First-principles data

compound  symmetry  system  functional  formation energy at the VBM for charge state +2 [eV]  formation energy at the VBM for charge state +1 [eV]  formation energy at the VBM for charge state 0 [eV]  formation energy at the VBM for charge state -1 [eV]
Nb₇TaLi₈O₂₄  R3  v(Nb), 9b site (0.17, 0.83, 0.11), under growth conditions most favorable to the defect  r²SCAN with HSE06 band edges  3.22  5.00  6.12  8.58